the reaction HCHO* → CH2* + O* on Ru(0001) precovered with 1.3 dmbd per nm², 1.59 nm² cell, dmbd: 2,3-dimethylbutadiene
functional: harmonic transition-state theory on rev-vdW-DF2
remark: this method missed its lab check on clean surfaces' barriers; any barrier to entering the layer is left out
log10 of the reactive sticking coefficient at 300 °C, neglecting site blocking by the layer: 0.0

scission of surface-bound SiH(CH3)3 into surface-bound SiH(CH3)2 and CH3 on Mo(110) predosed with Si to 10.7 atoms/nm², slab cell with a surface area of 1.12 nm²
functional: harmonic transition-state theory on RPBE//rev-vdW-DF2
remark: may be too fast, as any rise to the separated fragments isn't counted
log10 of the reactive sticking coefficient at 300 °C: -19.5